First-principles data

Zr$_{4}$Co$_{4}$BiSb$_{3}$ [P$\bar{4}$3m, cubic]
functional: PBE
remark: doubtful: it includes the strain energy of another functional's geometry
energy of mixing from ZrCoBi and ZrCoSb in the F-43m structure: 2.898 meV/atom